Computed values

the aqueous cleavage of the Sn-O bond of Sn(CH3)(OH)2-OSn(OH)2CH3 (a cluster model of a tin-oxo resist) by HCl, 3 further explicit waters, etchant at 1 mol/L, its parts already together, a path on which the metal first binds the new group / r2SCAN-D4/SMD//B3LYP-D4 (remark: this method missed its lab check; the change with temperature is unreliable; the vibrations don't confirm a saddle; the metal has fewer neighbors than in many solids, so may react far more easily than its film; the metal may hold too few waters; ωB97M-V's barriers on metals are below measured ones; forms with a further bridge, which can be much lower, were left out) / log10 of the Eyring rate per bond in s⁻¹ (80 °C, 1 mol/L of preassociated etchant) 10.1